First-principles data

4H-SiC, complex of a vanadium-for-Si substitution and a P-for-C substitution, 4H polytype, charge 0, spin 1, on the quasi-cubic site of C and the quasi-cubic site of Si, about C3v symmetry, nucleus: C with 4 Si at 1.93 to 1.94 Å and 1 V at 2.47 Å, 2.47 Å from the atom with the most spin by PBEsol on HSE06 geometries -> isotropic ¹³C hyperfine coupling a -2.66 MHz, axial ¹³C hyperfine coupling b (A∥ = a + 2b) -0.02 MHz, net spin on the atom (in its Voronoi cell) 0.033 electrons
cubic diamond (C), W at a substitutional site (WC), charge -1, spin 1/2, about D2d symmetry, nucleus: C with 4 C at 1.52 to 1.54 Å, 5.06 Å from the atom with the most spin, mean of 4 alike by HSE06 hybrid DFT -> isotropic ¹³C hyperfine coupling a 3.37 MHz, axial ¹³C hyperfine coupling b (A∥ = a + 2b) 0.15 MHz, net spin on the atom (in its Voronoi cell) 0.002 electrons